According to r2SCAN+rVV10, the ligand transfer Cl* + H(Me2amd) → Me2amd* + HCl (Me2amd = N,N'-dimethylacetamidinate), which hands Me2amd to a top Ni atom (originally bonded to 5 Cl) on (10-14) NiCl2 (periodic surface cell, 1.44 nm² in area) (remark: the saddle may be that of another motion) has a N-Ni separation at the saddle point (bond formed in the reaction) of 1.97 Å, a H-Cl separation at the saddle point (bond formed in the reaction) of 1.30 Å, a H-N separation at the saddle point (bond broken in the reaction) of 2.91 Å, a Cl-Ni distance at the transition state, a bond that the reaction breaks, shorter of two of 2.69 Å, a r‡(Cl-Ni), longer of two cleaved bonds of 2.85 Å and a lower limit of the imaginary vibrational frequency at the transition state of 181 cm^-1.